Within HSE12, hexagonal Y5Si3 (No. 193) is found to have an average DOS within approximately ±0.4 eV of the Fermi level of 0.382 states/eV per atom.
Within r2SCAN+rVV10+SOC, neutral antisite In on the Ba sublattice (InBa) in tetragonal BaCu2InS4 (No. 121) (supercell of 32 atoms) (remark: doubtful: the average over energy may be far from the value at the Fermi level itself, and can even change the other way) is found to have an average DOS within approximately ±0.4 eV of the Fermi level of 0.340 states/eV per atom.
Within HSE06, Ag substituting for Au (next to 4 Al and 9 Au) in Au7Al5 (C2/m) (1 in 21) is found to have an average DOS within approximately ±0.4 eV of the Fermi level of 0.211 states/eV per atom.
Within PBEsol, hexagonal NbMoC2 (No. 189) is found to have an average DOS within approximately ±0.4 eV of the Fermi level of 0.562 states/eV per atom, a modulus of rigidity (Hill average) of 164.4 GPa, a Hill Young's modulus E_H of 422.4 GPa, a highest Γ-point phonon frequency of the simulation cell of 724.4 cm^-1, a formation energy referenced to the P-6m2 phases of MoC and NbC of 9.825 meV per atom and a ν_H of 0.284.
Be substituting for Ru in B2 TiRu (Pm-3m) (1 in 16) was studied in vdW-DF3-opt1, where its average DOS within approximately ±0.4 eV of the Fermi level equals 0.349 states/eV per atom.
Within PBEsol, a neutral Rh-on-Ga antisite in RhPdGa (I4mm) (27-atom cell) is found to have an average DOS within approximately ±0.4 eV of the Fermi level of 0.821 states/eV per atom.
Within HSEsol, trigonal Sc3Cu4Sn2 (No. 157) is found to have an average DOS within approximately ±0.4 eV of the Fermi level of 0.443 states/eV per atom.
Within LDA, tetragonal TaNi6Ga (No. 123) (remark: doubtful: the average over energy may be far from the value at the Fermi level itself, and can even change the other way) is found to have an average DOS within approximately ±0.4 eV of the Fermi level of 0.426 states/eV per atom.
Cu on the Ag site (CuAg) in hexagonal Ba4MgAg2 (No. 194) (1/12 substitution) was studied in BLYP, where its average DOS within approximately ±0.4 eV of the Fermi level equals 0.918 states/eV per atom.
Within BEEF-vdW, Ta on the W site (Ta_W) (next to 6 S) in triclinic W3VS7Te (No. 1) (1/6 substitution) is found to have an average DOS within approximately ±0.4 eV of the Fermi level of 0.472 states/eV per atom.
A neutral Pt vacancy in Pt2BiSb (P-6m2) (32-atom cell) was studied in r2SCAN+SOC, where its average DOS within approximately ±0.4 eV of the Fermi level equals 0.478 states/eV per atom.
Within r2SCAN+D3(BJ)-ATM+SOC, Zr on the Nb site (ZrNb) in trigonal HfTaNb (No. 156) (1/9 substitution) is found to have an average DOS within approximately ±0.4 eV of the Fermi level of 1.196 states/eV per atom.